Calculated properties

Ag$_{2}$CdSiTeS$_{3}$ (Cm), Si antisite on the S site (Si$_{\mathrm{S}}$)
functional: the study of a defect (r2SCAN, against HSE06's band edges)
defect's formation energy in mid-gap, under the growth that favours it: 1.90 eV